Within RPBE//rev-vdW-DF2, the dissociation of adsorbed COOH into adsorbed COH and O on Rh(100) is found to have an ETS − EIS, with the adsorbed reactant as initial state of 1.05 eV.

Within r²SCAN+rVV10//rev-vdW-DF2, the elementary step H₂* → 2H* on Ru(0001) in the presence of 2.9 CH₂CHCH₂* per nm² (1.02 nm² of surface per periodic cell) (remark: the same calculation in rev-vdW-DF2 missed its lab check on clean surfaces' barriers) is found to have an ETS − EIS, with the adsorbed reactant as initial state of 0.01 eV, a reverse Ea relative to isolated adsorbed products of 0.85 eV, a transition-state energy relative to the gas-phase reactant of -0.59 eV and a ΔΔE_TS (covered − clean, each vs. gas phase) of 0.08 eV.

the reaction Ir(acac)3* → Ir(CH₃C(O)CC(CH₃)O)(acac)2* + H* on Ir(111) predosed with 3.7 CH₃ per nm² (1.61 nm² cell, acac: acetylacetonate) was studied in r²SCAN+rVV10//rev-vdW-DF2 (remark: the same calculation in rev-vdW-DF2 missed its lab check on clean surfaces' barriers), where its ETS − EIS, with the adsorbed reactant as initial state equals 0.42 eV and its ΔΔE_TS (covered − clean, each vs. gas phase) equals 0.62 eV.

Within rev-vdW-DF2, Ru(C₂H₅)Cl₃* dissociation into RuCl₃* and C₂H₅* on the Al/Ru-terminated RuAl(110) surface (remark: this method missed its lab check; further bonds break past the saddle) is found to have an ETS − EIS, with the adsorbed reactant as initial state of 0.61 eV.

the elementary step (CH₃)₃CNH₂* → (CH₃)₃CNH* + H* on (CH₃)₃CN-covered Mo(110) with 2.9 preadsorbed (CH₃)₃CN per nm² (1.75 nm² of surface per periodic cell) was studied in r²SCAN+rVV10//rev-vdW-DF2 (remark: the same calculation in rev-vdW-DF2 missed its lab check on clean surfaces' barriers), where its ETS − EIS, with the adsorbed reactant as initial state equals 0.86 eV and its transition-state energy relative to the gas-phase reactant equals 0.30 eV.

the reaction CH3C(CH2)CH2* → CH2CCH2* + CH3* on Al/Cu-terminated η2-CuAl(001) (axes b < c < a) was studied in RPBE//rev-vdW-DF2, where its ETS − EIS, with the adsorbed reactant as initial state equals 1.92 eV.